Simulation summary

According to r²SCAN, Rh₄Zn₂GaSi (space group P4/mmm) has a N_4d(E_F) of Rh in states/(eV·Rh atom) of 0.24, a N_3d(E_F) of Zn in states/(eV·Zn atom) of 0.008, a N_4s(E_F) of Ga in states/(eV·Ga atom) of 0.021, a N_4p(E_F) of Ga in states/(eV·Ga atom) of 0.087 and a N_3p(E_F) of Si in states/(eV·Si atom) of 0.12.

According to HSE, CmSb₃O₉ (space group Cmcm) has a calculated min. direct gap of 3.34 eV and a calculated E_gap with SO coupling of 3.26 eV.

At the r2SCAN shifted to the HSE06 gap level, PbMgSi₂O₆ (space group C2/c) shows a zero-frequency electronic refractive index of 1.84, an optical permittivity ε_opt of 3.39, a RI at 589 nm of 1.87, a double refraction at long wavelengths of 0.055, a birefringence Δn at 589 nm of 0.060 and an Abbe number V_d of 41.

According to r2SCAN shifted to the HSE06 gap, Ca₂BiInO₆ (space group P2₁/c) has a calculated absorption onset energy minus bandgap of 0.23 eV, an absorption threshold for vertical transitions at α = 10 μm⁻¹ of 3.20 eV, an optical absorption coefficient for vertical transitions at a wavelength of 589 nm of 0.00 per μm and a photovoltaic efficiency limit of a 0.5 μm film from direct optical transitions of 6.6 %.

According to r2SCAN + SOC, alpha-BaSn(PO₄)₂ has a SOC-induced valence-band spin splitting of 0.00 meV, a spin-splitting parameter α of the valence band of 0.00 eV Å, an energy separation of the spin-split conduction bands of 0.00 meV and a coefficient α of the linear-in-k spin splitting in the conduction band of 0.00 eV Å.

At the r²SCAN level, CaLaPd₅P₂ (space group P4/mmm) shows a ⟨V_Bader⟩(Ca) of 11.8 Å3, a ⟨V_Bader⟩(La) of 19.3 Å3, a ⟨V_Bader⟩(Pd) of 18.6 Å3 and a ⟨V_Bader⟩(P) of 15.9 Å3.

At the HSE level, KIn₂Sn₂Br₇ (space group Imm2) shows a calculated min. direct gap of 2.02 eV, a calculated E_gap with SO coupling of 1.83 eV and a calculated min. direct gap (incl. SOC) of 1.83 eV.

According to r²SCAN, ScInS₂ (space group R3̄m) has an energy separation between the two highest valence bands of 1.35 eV.

At the r²SCAN level, SrY₂Ni₄Ga₂ (space group C2/m) shows a L* of 77, a CIELAB a* of 1, a CIELAB b* of -1 and a CIE 1976 a,b chroma of 2.

According to r²SCAN, ScRh₃Si₇ (space group R3̄c) has a worst-axis ρ_0λ of 127 ×10⁻¹⁶ Ω m².

At the r²SCAN level, SrCuAuP (space group P4/nmm) shows a free-carrier plasma energy without interband screening of 4.49 eV, a smallest eigenvalue of the unscreened plasma frequency tensor of 1.58 eV, an energy of the lowest-lying plasmon of 6.99 eV, a plasmonic quality factor −ε_1/ε_2 at 633 nm of 0.14, a solar absorptivity of the opaque material of 48 % and a luminous transmittance of a 10 nm thick film of 52 %.

At the r2SCAN+rVV10 level, SrYAgTe₂Se (space group Cmcm) shows a VBM-referenced center of mass of the occupied Te 5p partial DOS of -2.14 eV, an occupation n_4p per Se atom of 5.0 and a VBM-referenced center of mass of the occupied Se 4p partial DOS of -2.91 eV.

At the r²SCAN level, CsAg₂F₇ (space group C2/c) shows a nearest-neighbour bond length d(Ag–F) of 1.90 angstrom and a nearest-neighbour bond length d(Cs–F) of 3.01 angstrom.

At the r2SCAN+rVV10 level, TaMoSe₂S₂ (space group P6̄m2) shows an elastic stiffness C11 of 195 GPa, an elastic stiffness C12 of 55.9 GPa, an elastic stiffness C13 of 9.8 GPa, an elastic stiffness C33 of 51.1 GPa and an elastic stiffness C44 of 11.4 GPa.

At the r²SCAN level, HfZr₂ (space group Cmcm) shows a worst-axis ρ_0λ of 19.0 ×10⁻¹⁶ Ω m².

According to r²SCAN, Sr2Pt2Ag (space group C2/c) has a free-carrier plasma energy without interband screening of 3.29 eV, a smallest eigenvalue of the unscreened plasma frequency tensor of 2.64 eV, a solar absorptivity of the opaque material of 51 %, a luminous transmittance of a 10 nm thick film of 35 %, a width of the hyperbolic frequency range of 0.00 eV and an average interband ε₂ between 800 and 2500 nm of 23.